Simulation summary

HSE06 hybrid DFT gives Zr6RuS in P-1, triclinic (remark: doubtful: it includes the strain energy of another functional's geometry) an energy of formation of -0.6 eV/atom. r2SCAN meta-GGA gives TaCoAl in P-62m, hexagonal an energy of formation of -0.3 eV/atom. GGA-PBEsol predicts that La4Al3O10 in I4/mmm has an energy of formation of -3.3 eV/atom. r2SCAN meta-GGA gives Li2SnS2Se in Cmc2_1, orthorhombic an energy of formation of -1.0 eV/atom. r2SCAN meta-GGA gives Ca2Y2Au3 in R-3m, rhombohedral an energy of formation of -0.7 eV/atom. SG4 gives HfTiS4 in Imma, orthorhombic an energy of formation of -1.4 eV/atom. mBEEF gives Ti2Se in C2/m, monoclinic (remark: doubtful: it includes the strain energy of another functional's geometry) an energy of formation of -0.8 eV/atom. SevenNet-l3i5 (machine-learned potential) gives Pd4Au5 in I4/mmm an energy of formation of -0.1 eV/atom.